Simulation summary

* Ag(111) on B-ended ScB2(0001) (aluminium diboride structure): r²SCAN+rVV10 interfacial work of separation 2.89 J/m^2, metal–substrate work of adhesion Wa (not exceeding 2σ_metal) 2.48 J/m^2, contact angle 0 °, interfacial separation 2.13 Å